Relaxed structures from a DFT study of NH2 adsorbed on β-Si3N4(0001) with 6.0 Si-H and 6.0 NH per nm²

They can include metastable forms and reference structures, such as a clean host or a free molecule. Learned potentials proposed many of the starting structures, and made any amorphous part.

A slab (H38N61Si45, net moment 1 μB), relaxed in r2SCAN+rVV10 with the first 60 atoms held:
144
Lattice="13.1581 0 0 -6.5791 11.3953 0 0 0 25" pbc="T T F"
H 10.907 0.976 5
H 6.859 1.361 5
H 1.971 1.461 5
H 4.328 4.775 5
H 0.28 5.159 5
H 8.55 5.26 5
H -2.251 8.573 5
H 6.859 8.957 5
H 1.971 9.058 5
H 4.546 1.866 5.36
H -0.657 2.727 5.36
H 9.268 3.005 5.359
H -2.033 5.664 5.36
H 5.922 6.525 5.36
H 2.689 6.803 5.359
H 4.546 9.463 5.36
H -0.657 10.323 5.36
H -3.89 10.602 5.359
N 8.772 0 6.197
Si 10.487 0.212 6.197
Si 7.731 1.379 6.197
Si 1.52 2.207 6.197
N -0.203 2.392 6.197
N 4.609 2.426 6.197
N 8.752 2.779 6.197
N 2.193 3.798 6.197
Si 3.908 4.011 6.197
Si 1.152 5.177 6.197
Si 8.099 6.006 6.197
N -1.97 6.225 6.197
N 6.376 6.191 6.197
N 2.173 6.577 6.197
N -4.386 7.597 6.197
Si -2.672 7.809 6.197
Si 7.731 8.975 6.197
Si 1.52 9.804 6.197
N -0.203 9.989 6.197
N 4.609 10.023 6.197
N -4.406 10.375 6.197
N 4.386 0 7.649
N 10.985 1.02 7.649
N 1.97 1.372 7.649
N 6.782 1.406 7.649
Si 5.059 1.591 7.649
Si -1.152 2.42 7.649
Si 9.251 3.586 7.649
N -2.193 3.799 7.649
N 4.406 4.818 7.649
N 0.203 5.205 7.649
N 8.549 5.171 7.649
Si -1.52 5.389 7.649
Si 5.427 6.218 7.649
Si 2.672 7.384 7.649
N 4.386 7.597 7.649
N -2.173 8.617 7.649
N 1.97 8.969 7.649
N 6.782 9.003 7.649
Si 5.059 9.188 7.649
Si -1.152 10.017 7.649
Si -3.908 11.183 7.649
N 8.771 0 9.114
Si 10.488 0.201 9.094
Si 7.739 1.387 9.094
Si 1.509 2.211 9.095
N -0.219 2.393 9.103
N 4.617 2.414 9.101
N 8.761 2.792 9.104
N 2.194 3.799 9.113
Si 3.911 3.999 9.096
Si 1.161 5.184 9.094
Si 8.087 6.011 9.094
N -1.963 6.211 9.103
N 6.359 6.192 9.105
N 2.183 6.59 9.105
N -4.386 7.598 9.113
Si -2.669 7.798 9.094
Si 7.739 8.984 9.095
Si 1.508 9.807 9.095
N -0.218 9.988 9.1
N 4.616 10.009 9.105
N -4.399 10.388 9.102
N 10.962 1.021 10.534
N 1.977 1.388 10.534
N 6.792 1.396 10.535
N 4.392 4.81 10.54
N 0.214 5.186 10.534
N 8.56 5.191 10.534
N -2.189 8.615 10.534
N 1.972 8.985 10.538
N 6.796 8.991 10.539
Si 5.074 1.59 10.566
Si -1.162 2.405 10.567
Si 9.242 3.604 10.567
Si -1.501 5.388 10.567
Si 5.417 6.2 10.571
Si 2.662 7.4 10.57
Si 5.079 9.187 10.57
Si -1.162 10.005 10.563
Si -3.913 11.199 10.566
N 4.387 0 10.661
N -2.194 3.799 10.681
N 4.386 7.596 10.685
Si 10.473 0.253 12.007
Si 7.702 1.355 12.006
Si 1.556 2.192 12.01
N -0.149 2.366 11.952
N 4.589 2.468 11.958
N 8.701 2.746 11.954
Si 3.898 4.035 12.011
Si 1.124 5.143 12.007
Si 8.141 6 12.007
N 6.436 6.165 11.955
N -1.975 6.287 11.952
N 2.12 6.538 11.954
Si -2.679 7.849 12.007
Si 7.712 8.957 12.011
Si 1.551 9.799 12.009
N -0.153 9.981 11.953
N 4.601 10.087 11.953
N -4.441 10.342 11.956
N 8.77 0.003 12.162
N 2.192 3.794 12.162
N -4.383 7.601 12.162
H -0.603 10.43 12.744
H 4.43 1.854 12.751
H -0.605 2.69 12.794
H 9.22 2.972 12.792
H -2.031 5.728 12.793
H 5.982 6.499 12.795
H 2.643 6.758 12.792
H 4.542 9.529 12.795
H -3.899 10.579 12.78
H 10.945 1.039 13.17
H 1.995 1.393 13.173
H 6.789 1.37 13.173
H 4.369 4.828 13.171
H 0.206 5.159 13.169
H 8.588 5.199 13.17
H -2.201 8.625 13.174
H 1.998 8.997 13.171
H 6.794 8.97 13.174
N 4.555 0.006 14.329
H -2.03 10.49 14.803
H 5.081 0.609 14.971

A slab (H38N61Si45, net moment 1 μB), relaxed in r2SCAN+rVV10 with the first 60 atoms held:
144
Lattice="13.1581 0 0 -6.5791 11.3953 0 0 0 25" pbc="T T F"
H 10.907 0.976 5
H 6.859 1.361 5
H 1.971 1.461 5
H 4.328 4.775 5
H 0.28 5.159 5
H 8.55 5.26 5
H -2.251 8.573 5
H 6.859 8.957 5
H 1.971 9.058 5
H 4.546 1.866 5.36
H -0.657 2.727 5.36
H 9.268 3.005 5.359
H -2.033 5.664 5.36
H 5.922 6.525 5.36
H 2.689 6.803 5.359
H 4.546 9.463 5.36
H -0.657 10.323 5.36
H -3.89 10.602 5.359
N 8.772 0 6.197
Si 10.487 0.212 6.197
Si 7.731 1.379 6.197
Si 1.52 2.207 6.197
N -0.203 2.392 6.197
N 4.609 2.426 6.197
N 8.752 2.779 6.197
N 2.193 3.798 6.197
Si 3.908 4.011 6.197
Si 1.152 5.177 6.197
Si 8.099 6.006 6.197
N -1.97 6.225 6.197
N 6.376 6.191 6.197
N 2.173 6.577 6.197
N -4.386 7.597 6.197
Si -2.672 7.809 6.197
Si 7.731 8.975 6.197
Si 1.52 9.804 6.197
N -0.203 9.989 6.197
N 4.609 10.023 6.197
N -4.406 10.375 6.197
N 4.386 0 7.649
N 10.985 1.02 7.649
N 1.97 1.372 7.649
N 6.782 1.406 7.649
Si 5.059 1.591 7.649
Si -1.152 2.42 7.649
Si 9.251 3.586 7.649
N -2.193 3.799 7.649
N 4.406 4.818 7.649
N 0.203 5.205 7.649
N 8.549 5.171 7.649
Si -1.52 5.389 7.649
Si 5.427 6.218 7.649
Si 2.672 7.384 7.649
N 4.386 7.597 7.649
N -2.173 8.617 7.649
N 1.97 8.969 7.649
N 6.782 9.003 7.649
Si 5.059 9.188 7.649
Si -1.152 10.017 7.649
Si -3.908 11.183 7.649
N 8.771 0.002 9.11
Si 10.487 0.203 9.094
Si 7.74 1.388 9.095
Si 1.507 2.211 9.094
N -0.219 2.393 9.1
N 4.615 2.413 9.104
N 8.76 2.792 9.103
N 2.189 3.8 9.117
Si 3.906 4 9.094
Si 1.155 5.187 9.103
Si 8.088 6.008 9.095
N -1.957 6.212 9.103
N 6.361 6.189 9.104
N 2.18 6.59 9.102
N -4.384 7.596 9.113
Si -2.667 7.797 9.094
Si 7.741 8.982 9.094
Si 1.509 9.811 9.092
N -0.219 9.989 9.104
N 4.615 10.011 9.102
N -4.395 10.386 9.103
N 10.963 1.021 10.531
N 1.982 1.387 10.531
N 6.794 1.393 10.536
N 4.381 4.819 10.534
N 8.557 5.187 10.535
N -2.191 8.616 10.535
N 1.984 8.99 10.531
N 6.793 8.986 10.532
Si 5.079 1.591 10.568
Si -1.159 2.402 10.567
Si 9.245 3.601 10.569
N 0.216 5.199 10.561
Si -1.505 5.389 10.571
Si 5.416 6.203 10.566
Si 2.67 7.407 10.558
Si 5.078 9.191 10.565
Si -1.159 10.001 10.569
Si -3.913 11.197 10.567
N 4.389 0 10.684
N -2.19 3.799 10.676
N 4.39 7.6 10.674
N -0.148 2.353 11.949
N 2.136 6.546 11.941
N 4.604 10.089 11.95
Si 10.48 0.258 12.01
Si 7.707 1.354 12.009
Si 1.553 2.192 12.003
N 4.603 2.491 11.952
N 8.71 2.744 11.956
Si 3.895 4.049 12.008
Si 1.143 5.156 12.023
Si 8.131 5.993 12.008
N 6.427 6.159 11.953
N -2.003 6.285 11.951
Si -2.698 7.852 12.003
Si 7.696 8.949 12.008
Si 1.566 9.798 12.005
N -0.142 9.957 11.954
N -4.457 10.337 11.951
N 8.774 0.003 12.158
N 2.19 3.796 12.168
N 8.76 7.597 12.161
H -0.576 2.819 12.744
H -2.208 5.665 12.728
H 4.544 1.931 12.793
H 9.256 2.951 12.784
H 5.971 6.486 12.796
H 2.639 6.79 12.784
H 4.568 9.538 12.797
H -0.592 10.303 12.791
H -3.958 10.579 12.798
H 10.95 1.041 13.171
H 2.015 1.395 13.164
H 6.787 1.365 13.169
H 4.363 4.836 13.172
H 8.583 5.196 13.17
H -2.221 8.638 13.165
H 2.011 8.994 13.167
H 6.779 8.969 13.17
N 0.18 5.147 13.473
H -0.296 6.006 13.706
H -1.608 4.067 13.86
H 0.664 4.78 14.282

A slab (H38N61Si45, net moment 1 μB), relaxed in r2SCAN+rVV10 with the first 60 atoms held:
144
Lattice="13.1581 0 0 -6.5791 11.3953 0 0 0 25" pbc="T T F"
H 10.907 0.976 5
H 6.859 1.361 5
H 1.971 1.461 5
H 4.328 4.775 5
H 0.28 5.159 5
H 8.55 5.26 5
H -2.251 8.573 5
H 6.859 8.957 5
H 1.971 9.058 5
H 4.546 1.866 5.36
H -0.657 2.727 5.36
H 9.268 3.005 5.359
H -2.033 5.664 5.36
H 5.922 6.525 5.36
H 2.689 6.803 5.359
H 4.546 9.463 5.36
H -0.657 10.323 5.36
H -3.89 10.602 5.359
N 8.772 0 6.197
Si 10.487 0.212 6.197
Si 7.731 1.379 6.197
Si 1.52 2.207 6.197
N -0.203 2.392 6.197
N 4.609 2.426 6.197
N 8.752 2.779 6.197
N 2.193 3.798 6.197
Si 3.908 4.011 6.197
Si 1.152 5.177 6.197
Si 8.099 6.006 6.197
N -1.97 6.225 6.197
N 6.376 6.191 6.197
N 2.173 6.577 6.197
N -4.386 7.597 6.197
Si -2.672 7.809 6.197
Si 7.731 8.975 6.197
Si 1.52 9.804 6.197
N -0.203 9.989 6.197
N 4.609 10.023 6.197
N -4.406 10.375 6.197
N 4.386 0 7.649
N 10.985 1.02 7.649
N 1.97 1.372 7.649
N 6.782 1.406 7.649
Si 5.059 1.591 7.649
Si -1.152 2.42 7.649
Si 9.251 3.586 7.649
N -2.193 3.799 7.649
N 4.406 4.818 7.649
N 0.203 5.205 7.649
N 8.549 5.171 7.649
Si -1.52 5.389 7.649
Si 5.427 6.218 7.649
Si 2.672 7.384 7.649
N 4.386 7.597 7.649
N -2.173 8.617 7.649
N 1.97 8.969 7.649
N 6.782 9.003 7.649
Si 5.059 9.188 7.649
Si -1.152 10.017 7.649
Si -3.908 11.183 7.649
N 8.773 -0.001 9.114
Si 10.49 0.201 9.095
Si 7.74 1.386 9.094
Si 1.509 2.212 9.094
N -0.219 2.393 9.105
N 4.615 2.412 9.103
N 8.762 2.792 9.105
N 2.192 3.799 9.113
Si 3.909 4 9.095
Si 1.16 5.186 9.095
Si 8.087 6.009 9.095
N -1.963 6.21 9.105
N 6.361 6.191 9.102
N 2.18 6.59 9.101
N -4.387 7.596 9.113
Si -2.67 7.797 9.094
Si 7.739 8.983 9.094
Si 1.508 9.807 9.094
N -0.219 9.99 9.104
N 4.617 10.011 9.1
N -4.398 10.388 9.103
N 10.97 1.014 10.538
N 1.98 1.391 10.534
N 6.793 1.386 10.534
N 4.388 4.816 10.534
N 0.218 5.197 10.54
N 8.553 5.189 10.539
N -2.196 8.616 10.534
N 1.974 8.983 10.535
N 6.791 8.991 10.534
Si 5.077 1.589 10.567
Si -1.161 2.404 10.57
Si 9.241 3.604 10.57
Si -1.5 5.39 10.571
Si 5.416 6.205 10.566
Si 2.665 7.398 10.566
Si 5.075 9.185 10.563
Si -1.164 10.001 10.567
Si -3.916 11.2 10.567
N 4.385 -0.001 10.681
N -2.192 3.799 10.685
N 4.385 7.598 10.661
Si 10.476 0.242 12.009
Si 7.702 1.347 12.007
Si 1.562 2.2 12.007
N -0.144 2.366 11.954
N 4.605 2.486 11.952
N 8.701 2.74 11.953
Si 3.902 4.05 12.01
Si 1.135 5.157 12.011
Si 8.124 5.998 12.011
N 6.422 6.177 11.956
N -1.978 6.29 11.955
N 2.147 6.539 11.958
Si -2.688 7.849 12.007
Si 7.699 8.949 12.007
Si 1.554 9.791 12.006
N -0.15 9.961 11.953
N 4.591 10.071 11.953
N -4.458 10.34 11.952
N 2.197 3.8 12.162
N 8.767 7.598 12.162
N 2.191 11.392 12.162
H 2.763 6.704 12.749
H 4.431 9.458 12.746
H 4.552 1.929 12.794
H -0.595 2.708 12.792
H 9.214 2.968 12.795
H -2.04 5.73 12.795
H 5.945 6.525 12.78
H -0.605 10.297 12.792
H -3.945 10.57 12.793
H 10.946 1.031 13.171
H 2.008 1.397 13.169
H 6.786 1.362 13.17
H 4.375 4.829 13.174
H 0.214 5.168 13.171
H 8.572 5.197 13.174
H -2.217 8.637 13.17
H 1.997 8.993 13.174
H 6.788 8.974 13.174
N 4.285 7.729 14.322
H 5.073 8.175 14.807
H 3.486 7.911 14.94

A slab (H38N61Si45, net moment 1 μB), relaxed in r2SCAN+rVV10 with the first 60 atoms held:
144
Lattice="13.1581 0 0 -6.5791 11.3953 0 0 0 25" pbc="T T F"
H 10.907 0.976 5
H 6.859 1.361 5
H 1.971 1.461 5
H 4.328 4.775 5
H 0.28 5.159 5
H 8.55 5.26 5
H -2.251 8.573 5
H 6.859 8.957 5
H 1.971 9.058 5
H 4.546 1.866 5.36
H -0.657 2.727 5.36
H 9.268 3.005 5.359
H -2.033 5.664 5.36
H 5.922 6.525 5.36
H 2.689 6.803 5.359
H 4.546 9.463 5.36
H -0.657 10.323 5.36
H -3.89 10.602 5.359
N 8.772 0 6.197
Si 10.487 0.212 6.197
Si 7.731 1.379 6.197
Si 1.52 2.207 6.197
N -0.203 2.392 6.197
N 4.609 2.426 6.197
N 8.752 2.779 6.197
N 2.193 3.798 6.197
Si 3.908 4.011 6.197
Si 1.152 5.177 6.197
Si 8.099 6.006 6.197
N -1.97 6.225 6.197
N 6.376 6.191 6.197
N 2.173 6.577 6.197
N -4.386 7.597 6.197
Si -2.672 7.809 6.197
Si 7.731 8.975 6.197
Si 1.52 9.804 6.197
N -0.203 9.989 6.197
N 4.609 10.023 6.197
N -4.406 10.375 6.197
N 4.386 0 7.649
N 10.985 1.02 7.649
N 1.97 1.372 7.649
N 6.782 1.406 7.649
Si 5.059 1.591 7.649
Si -1.152 2.42 7.649
Si 9.251 3.586 7.649
N -2.193 3.799 7.649
N 4.406 4.818 7.649
N 0.203 5.205 7.649
N 8.549 5.171 7.649
Si -1.52 5.389 7.649
Si 5.427 6.218 7.649
Si 2.672 7.384 7.649
N 4.386 7.597 7.649
N -2.173 8.617 7.649
N 1.97 8.969 7.649
N 6.782 9.003 7.649
Si 5.059 9.188 7.649
Si -1.152 10.017 7.649
Si -3.908 11.183 7.649
N 8.771 0 9.113
Si 10.488 0.2 9.094
Si 7.739 1.386 9.094
Si 1.508 2.211 9.094
N -0.219 2.393 9.104
N 4.617 2.414 9.1
N 8.761 2.791 9.103
N 2.193 3.798 9.114
Si 3.91 3.999 9.095
Si 1.161 5.184 9.094
Si 8.088 6.011 9.094
N -1.964 6.21 9.103
N 6.36 6.192 9.105
N 2.183 6.59 9.105
N -4.387 7.598 9.113
Si -2.67 7.798 9.095
Si 7.739 8.985 9.095
Si 1.508 9.807 9.095
N -0.218 9.989 9.102
N 4.616 10.009 9.105
N -4.4 10.389 9.101
N 10.962 1.02 10.534
N 1.974 1.386 10.535
N 6.791 1.394 10.534
N 4.391 4.812 10.539
N 0.214 5.185 10.534
N 8.56 5.189 10.534
N -2.191 8.615 10.534
N 1.974 8.987 10.539
N 6.796 8.995 10.54
Si 5.074 1.588 10.563
Si -1.164 2.404 10.567
Si 9.242 3.603 10.567
Si -1.502 5.388 10.567
Si 5.418 6.202 10.57
Si 2.662 7.402 10.57
Si 5.079 9.188 10.571
Si -1.163 10.003 10.566
Si -3.914 11.196 10.566
N 4.385 0 10.661
N -2.194 3.798 10.681
N 4.387 7.597 10.685
Si 10.47 0.252 12.007
Si 7.699 1.352 12.007
Si 1.555 2.194 12.006
N -0.15 2.364 11.954
N 4.591 2.474 11.953
N 8.7 2.743 11.952
Si 3.897 4.04 12.009
Si 1.123 5.146 12.007
Si 8.142 5.999 12.007
N 6.435 6.164 11.954
N -1.974 6.285 11.952
N 2.122 6.538 11.953
Si -2.677 7.849 12.01
Si 7.714 8.955 12.011
Si 1.545 9.797 12.011
N -0.157 9.975 11.956
N 4.601 10.088 11.955
N -4.432 10.337 11.958
N 8.767 0.001 12.162
N 2.191 3.795 12.162
N -4.382 7.598 12.162
H 4.429 1.86 12.745
H -3.819 10.506 12.75
H -0.604 2.701 12.792
H 9.212 2.973 12.793
H -2.027 5.728 12.795
H 5.984 6.507 12.792
H 2.635 6.766 12.795
H 4.539 9.528 12.795
H -0.633 10.325 12.78
H 10.941 1.04 13.17
H 1.999 1.397 13.173
H 6.787 1.377 13.173
H 4.367 4.829 13.171
H 0.207 5.16 13.17
H 8.587 5.196 13.169
H -2.204 8.628 13.173
H 1.993 8.995 13.174
H 6.793 8.967 13.171
N 4.284 0.143 14.33
H 5.064 0.6 14.816
H 3.491 0.276 14.968

A slab (H38N61Si45, net moment 1 μB), relaxed in r2SCAN+rVV10 with the first 60 atoms held:
144
Lattice="13.1581 0 0 -6.5791 11.3953 0 0 0 25" pbc="T T F"
H 10.907 0.976 5
H 6.859 1.361 5
H 1.971 1.461 5
H 4.328 4.775 5
H 0.28 5.159 5
H 8.55 5.26 5
H -2.251 8.573 5
H 6.859 8.957 5
H 1.971 9.058 5
H 4.546 1.866 5.36
H -0.657 2.727 5.36
H 9.268 3.005 5.359
H -2.033 5.664 5.36
H 5.922 6.525 5.36
H 2.689 6.803 5.359
H 4.546 9.463 5.36
H -0.657 10.323 5.36
H -3.89 10.602 5.359
N 8.772 0 6.197
Si 10.487 0.212 6.197
Si 7.731 1.379 6.197
Si 1.52 2.207 6.197
N -0.203 2.392 6.197
N 4.609 2.426 6.197
N 8.752 2.779 6.197
N 2.193 3.798 6.197
Si 3.908 4.011 6.197
Si 1.152 5.177 6.197
Si 8.099 6.006 6.197
N -1.97 6.225 6.197
N 6.376 6.191 6.197
N 2.173 6.577 6.197
N -4.386 7.597 6.197
Si -2.672 7.809 6.197
Si 7.731 8.975 6.197
Si 1.52 9.804 6.197
N -0.203 9.989 6.197
N 4.609 10.023 6.197
N -4.406 10.375 6.197
N 4.386 0 7.649
N 10.985 1.02 7.649
N 1.97 1.372 7.649
N 6.782 1.406 7.649
Si 5.059 1.591 7.649
Si -1.152 2.42 7.649
Si 9.251 3.586 7.649
N -2.193 3.799 7.649
N 4.406 4.818 7.649
N 0.203 5.205 7.649
N 8.549 5.171 7.649
Si -1.52 5.389 7.649
Si 5.427 6.218 7.649
Si 2.672 7.384 7.649
N 4.386 7.597 7.649
N -2.173 8.617 7.649
N 1.97 8.969 7.649
N 6.782 9.003 7.649
Si 5.059 9.188 7.649
Si -1.152 10.017 7.649
Si -3.908 11.183 7.649
N 8.771 -0.001 9.107
Si 10.485 0.199 9.092
Si 7.738 1.385 9.095
Si 1.509 2.209 9.093
N -0.217 2.39 9.103
N 4.611 2.412 9.103
N 8.759 2.791 9.102
N 2.192 3.794 9.119
Si 3.912 4 9.096
Si 1.161 5.186 9.095
Si 8.088 6.012 9.094
N -1.96 6.213 9.103
N 6.36 6.194 9.104
N 2.183 6.589 9.105
N -4.386 7.6 9.11
Si -2.669 7.8 9.096
Si 7.738 8.984 9.095
Si 1.507 9.808 9.095
N -0.219 9.988 9.102
N 4.617 10.011 9.104
N -4.404 10.395 9.102
N 10.96 1.02 10.53
N 6.792 1.387 10.532
N 4.38 4.826 10.534
N 0.216 5.183 10.537
N 8.56 5.192 10.532
N -2.192 8.616 10.535
N 1.977 8.989 10.537
N 6.796 8.997 10.538
N 1.968 1.381 10.558
Si 5.079 1.59 10.569
Si -1.182 2.408 10.552
Si 9.235 3.604 10.567
Si -1.502 5.389 10.566
Si 5.418 6.209 10.569
Si 2.666 7.408 10.569
Si 5.079 9.194 10.572
Si -1.158 10.001 10.57
Si -3.906 11.184 10.569
N 10.96 3.802 10.668
N 4.388 7.603 10.681
N -2.193 11.394 10.662
N -0.168 2.383 11.944
N 4.598 2.485 11.948
N 8.701 2.743 11.949
Si 10.468 0.258 12.01
Si 7.697 1.351 12.013
Si 1.523 2.255 11.961
Si 3.914 4.049 12.01
Si 1.122 5.168 12.012
Si 8.142 5.995 12.01
N 6.435 6.168 11.952
N -1.968 6.28 11.954
N 2.128 6.547 11.955
Si -2.67 7.842 12.013
Si 7.711 8.937 12.009
Si 1.55 9.798 12.014
N -0.153 9.973 11.957
N 4.611 10.097 11.956
N -4.432 10.33 11.966
N 8.769 0.002 12.155
N 2.195 3.805 12.167
N -4.377 7.593 12.156
H -3.738 10.38 12.716
H 4.646 1.952 12.822
H -0.616 2.76 12.77
H 9.17 3.006 12.805
H -2.009 5.73 12.802
H 5.979 6.473 12.802
H 2.607 6.805 12.807
H 4.56 9.543 12.801
H -0.613 10.327 12.792
H 10.947 1.05 13.164
H 6.781 1.372 13.171
H 4.37 4.834 13.175
H 0.212 5.169 13.177
H 8.584 5.191 13.168
H -2.203 8.631 13.171
H 2.005 8.995 13.169
H 6.788 8.957 13.165
N 1.878 1.343 13.529
H 1.344 0.468 13.569
H 2.895 1.069 13.737
H 1.589 1.922 14.333

A slab (H38N61Si45, net moment 1 μB), relaxed in r2SCAN+rVV10 with the first 60 atoms held:
144
Lattice="13.1581 0 0 -6.5791 11.3953 0 0 0 25" pbc="T T F"
H 10.907 0.976 5
H 6.859 1.361 5
H 1.971 1.461 5
H 4.328 4.775 5
H 0.28 5.159 5
H 8.55 5.26 5
H -2.251 8.573 5
H 6.859 8.957 5
H 1.971 9.058 5
H 4.546 1.866 5.36
H -0.657 2.727 5.36
H 9.268 3.005 5.359
H -2.033 5.664 5.36
H 5.922 6.525 5.36
H 2.689 6.803 5.359
H 4.546 9.463 5.36
H -0.657 10.323 5.36
H -3.89 10.602 5.359
N 8.772 0 6.197
Si 10.487 0.212 6.197
Si 7.731 1.379 6.197
Si 1.52 2.207 6.197
N -0.203 2.392 6.197
N 4.609 2.426 6.197
N 8.752 2.779 6.197
N 2.193 3.798 6.197
Si 3.908 4.011 6.197
Si 1.152 5.177 6.197
Si 8.099 6.006 6.197
N -1.97 6.225 6.197
N 6.376 6.191 6.197
N 2.173 6.577 6.197
N -4.386 7.597 6.197
Si -2.672 7.809 6.197
Si 7.731 8.975 6.197
Si 1.52 9.804 6.197
N -0.203 9.989 6.197
N 4.609 10.023 6.197
N -4.406 10.375 6.197
N 4.386 0 7.649
N 10.985 1.02 7.649
N 1.97 1.372 7.649
N 6.782 1.406 7.649
Si 5.059 1.591 7.649
Si -1.152 2.42 7.649
Si 9.251 3.586 7.649
N -2.193 3.799 7.649
N 4.406 4.818 7.649
N 0.203 5.205 7.649
N 8.549 5.171 7.649
Si -1.52 5.389 7.649
Si 5.427 6.218 7.649
Si 2.672 7.384 7.649
N 4.386 7.597 7.649
N -2.173 8.617 7.649
N 1.97 8.969 7.649
N 6.782 9.003 7.649
Si 5.059 9.188 7.649
Si -1.152 10.017 7.649
Si -3.908 11.183 7.649
N 8.772 -0.001 9.113
Si 10.488 0.201 9.094
Si 7.739 1.386 9.095
Si 1.509 2.211 9.094
N -0.219 2.393 9.103
N 4.616 2.413 9.102
N 8.761 2.791 9.103
N 2.194 3.798 9.113
Si 3.911 3.999 9.095
Si 1.162 5.184 9.094
Si 8.088 6.011 9.094
N -1.963 6.211 9.104
N 6.359 6.192 9.105
N 2.182 6.59 9.105
N -4.386 7.598 9.114
Si -2.668 7.798 9.094
Si 7.739 8.984 9.095
Si 1.507 9.807 9.095
N -0.219 9.988 9.101
N 4.616 10.009 9.105
N -4.4 10.388 9.1
N 10.963 1.02 10.534
N 1.976 1.387 10.534
N 6.793 1.392 10.534
N 4.388 4.813 10.539
N 0.215 5.185 10.534
N 8.561 5.19 10.534
N -2.188 8.614 10.535
N 1.969 8.985 10.54
N 6.795 8.992 10.538
Si 5.076 1.588 10.566
Si -1.162 2.404 10.567
Si 9.243 3.602 10.567
Si -1.5 5.387 10.567
Si 5.416 6.201 10.57
Si 2.661 7.402 10.571
Si 5.077 9.188 10.57
Si -1.161 10.005 10.566
Si -3.913 11.198 10.563
N 4.386 -0.001 10.661
N -2.192 3.798 10.681
N 4.385 7.597 10.685
Si 10.471 0.253 12.007
Si 7.699 1.355 12.01
Si 1.558 2.194 12.007
N -0.147 2.365 11.952
N 4.597 2.472 11.956
N 8.702 2.745 11.952
Si 3.901 4.036 12.011
Si 1.125 5.143 12.007
Si 8.14 5.997 12.007
N 6.435 6.165 11.953
N -1.973 6.285 11.953
N 2.121 6.538 11.955
Si -2.678 7.846 12.006
Si 7.71 8.951 12.009
Si 1.546 9.8 12.011
N -0.157 9.986 11.959
N 4.602 10.088 11.954
N -4.442 10.338 11.952
N 8.769 0.003 12.162
N 2.195 3.794 12.163
N -4.382 7.598 12.162
H 4.527 1.881 12.777
H -0.603 2.693 12.793
H 9.211 2.978 12.794
H -2.035 5.724 12.793
H 5.981 6.495 12.795
H 2.637 6.764 12.795
H 4.531 9.526 12.792
H -0.605 10.437 12.751
H -3.848 10.525 12.754
H 10.944 1.04 13.169
H 1.991 1.391 13.173
H 6.788 1.375 13.173
H 4.371 4.825 13.174
H 0.208 5.157 13.17
H 8.586 5.196 13.17
H -2.205 8.626 13.173
H 1.997 8.996 13.171
H 6.793 8.965 13.172
N -2.327 11.315 14.324
H 3.557 0.45 14.862
H -2.202 10.455 14.871
